| Crystal | System | Theory | Remark | C_Q(¹¹⁵In) [MHz] |
|---|---|---|---|---|
| amorphous InGaZnO₄ with a low mass density of 4.75 g cm⁻³ | In atom (bonded to 5 O; 3.65 Å from the defect) at an O vacancy holding one H (charge -1; as H on metal; the missing O was bonded to 2 In and 1 Zn; nearest metals In at 1.4 Å, In at 2.4 Å, Zn at 2.6 Å, Ga at 3.1 Å and In at 3.7 Å) | LAK on r2SCAN geometries | such values missed their lab check, which had only other elements; a learned potential made the glass; metals trap two of the electrons, and in HSE06 such forms are almost never as stable as charge +1 | 333 |